Calculated properties

tetragonal Hg3S2Se (space group P-4m2, No. 115) / GGA-PBEsol (remark: doubtful: two programs disagree under PBEsol) / E_form: -0.2 eV/atom
rhombohedral RbBrF2 (space group R-3m, No. 166) / SevenNet-l3i5 (machine-learned potential) (remark: doubtful: it relaxed to a cell whose proportions differ from the given one's by over 8%) / E_form: -1.8 eV/atom